{"compound": "Sc₂BiO₂", "space_group": "No. 139", "method": "r2SCAN meta-GGA", "absolute reflectance anisotropy between polarizations at 633 nm [points]": 11, "⟨ε2^inter⟩ (λ = 800–2500 nm)": 2.3, "mean absorption cross section per unit volume of a small sphere in water at wavelengths from 700 to 1350 nm [μm² per μm³]": 11.4, "mean absorption cross section per unit volume of a small sphere in water at wavelengths from 400 to 700 nm [μm² per μm³]": 18.7}
{"compound": "La2NF", "space_group": "R-3m", "method": "r2SCAN meta-GGA", "absolute reflectance anisotropy between polarizations at 633 nm [points]": 2, "⟨ε2^inter⟩ (λ = 800–2500 nm)": 25.9, "mean absorption cross section per unit volume of a small sphere in water at wavelengths from 700 to 1350 nm [μm² per μm³]": 6.4, "mean absorption cross section per unit volume of a small sphere in water at wavelengths from 400 to 700 nm [μm² per μm³]": 46.2}
{"compound": "Ca₄TlO₅", "space_group": "No. 87", "method": "r2SCAN+rVV10", "absolute reflectance anisotropy between polarizations at 633 nm [points]": 11}
{"compound": "KSrNb2O6", "space_group": "P4/mmm", "method": "r2SCAN+rVV10", "absolute reflectance anisotropy between polarizations at 633 nm [points]": 1}
{"compound": "Nb₂ScO₆", "space_group": "No. 14", "method": "r2SCAN meta-GGA", "absolute reflectance anisotropy between polarizations at 633 nm [points]": 8, "red-green coordinate a* minus yellow-blue coordinate b*": 5.5}
{"compound": "CrSr₃S₅", "space_group": "No. 193", "method": "r2SCAN meta-GGA", "absolute reflectance anisotropy between polarizations at 633 nm [points]": 13, "⟨ε2^inter⟩ (λ = 800–2500 nm)": 0.2, "mean absorption cross section per unit volume of a small sphere in water at wavelengths from 700 to 1350 nm [μm² per μm³]": 10.3, "mean absorption cross section per unit volume of a small sphere in water at wavelengths from 400 to 700 nm [μm² per μm³]": 7.0}
{"compound": "Sr₃Ge₂N₂", "space_group": "No. 11", "method": "r2SCAN meta-GGA", "absolute reflectance anisotropy between polarizations at 633 nm [points]": 7, "⟨ε2^inter⟩ (λ = 800–2500 nm)": 1.0, "mean absorption cross section per unit volume of a small sphere in water at wavelengths from 700 to 1350 nm [μm² per μm³]": 7.2, "mean absorption cross section per unit volume of a small sphere in water at wavelengths from 400 to 700 nm [μm² per μm³]": 10.3}
{"compound": "Ti₄O₅", "space_group": "No. 87", "system": "wavelength: 633, thickness: 10", "method": "r2SCAN meta-GGA", "absolute reflectance anisotropy between polarizations at 633 nm [points]": 4}
{"compound": "MoNbS₄", "space_group": "No. 160", "method": "r2SCAN meta-GGA", "absolute reflectance anisotropy between polarizations at 633 nm [points]": 11}
{"compound": "In₂CuSe₄", "space_group": "No. 227", "method": "r2SCAN+rVV10", "absolute reflectance anisotropy between polarizations at 633 nm [points]": 0, "⟨ε2^inter⟩ (λ = 800–2500 nm)": 6.2, "mean absorption cross section per unit volume of a small sphere in water at wavelengths from 700 to 1350 nm [μm² per μm³]": 17.32, "mean absorption cross section per unit volume of a small sphere in water at wavelengths from 400 to 700 nm [μm² per μm³]": 4.7}
{"compound": "CoCu₂YBa₂O₇", "space_group": "No. 47", "method": "r2SCAN meta-GGA", "absolute reflectance anisotropy between polarizations at 633 nm [points]": 41, "⟨ε2^inter⟩ (λ = 800–2500 nm)": 0.6, "mean absorption cross section per unit volume of a small sphere in water at wavelengths from 700 to 1350 nm [μm² per μm³]": 21.0, "mean absorption cross section per unit volume of a small sphere in water at wavelengths from 400 to 700 nm [μm² per μm³]": 17.4}
{"compound": "Al₁₁S₁₆", "space_group": "No. 115", "method": "r2SCAN meta-GGA", "absolute reflectance anisotropy between polarizations at 633 nm [points]": 0, "⟨ε2^inter⟩ (λ = 800–2500 nm)": 1.5, "mean absorption cross section per unit volume of a small sphere in water at wavelengths from 700 to 1350 nm [μm² per μm³]": 4.4, "mean absorption cross section per unit volume of a small sphere in water at wavelengths from 400 to 700 nm [μm² per μm³]": 0.8}